amorphous gallium zinc oxide (Ga:Zn = 2:1 in atomic ratio) with interstitial oxygen
functional: HISS
remark: a learned potential made the glass; not checked against measurements, and a related check on crystals missed
standard deviation of the ε(0/-2) transition level across defect sites: 0.21 eV
site-to-site standard deviation of the charge transition level ε(0/-2) relative to the VBM: 0.33 eV

interstitial H in amorphous In-Mg oxide (In:Mg = 5:1), 18 sampled sites that can trap electrons, Fermi level at the conduction band minimum
functional: HSE06 hybrid DFT
remark: a learned potential made the glass; not checked against measurements
fraction of sites where charge state +1 has the lowest formation energy: 100 %